Simulation summary

HSE06 hybrid DFT predicts that NaNCO in Cm (on the lattice of AgNCO) has a mean electron mass of 0.65 electron masses.
evGW0@r2SCAN gives Ga5As2Sb3 in I-4m2 a computed smallest direct gap of 0.978 eV.
r2SCAN meta-GGA predicts that Ba2CoOsO6 in I4/mmm (cell parameters taken from Sr2CoOsO6) has a net moment of 0.47 μB per atom.
rMS-RPBEl predicts that Co7Au2 in P-31m has a density of states within about 0.2 eV of the Fermi level of 0.808 states/eV per atom, a spin polarisation near the Fermi level of -64.09 % and a largest spin moment on one atom of 1.854 μB.
DFT (PBEsol) gives CsBe4As3 in P4/mmm an elastic Debye temperature of 357.4 K.
r2SCAN+D3(BJ) gives TaNbSe in I4mm a volume of 18.6 Å³ per atom.
SevenNet-0 (machine-learned potential) predicts that Ti3TaCu3 in R3m has a lowest optical phonon at the zone centre (negative if imaginary) of 31.73 cm⁻¹.
MACE-MPA-0 (machine-learned potential) predicts that Ti2Co4InAl in P4/mmm has a volume of 13.2 Å³ per atom.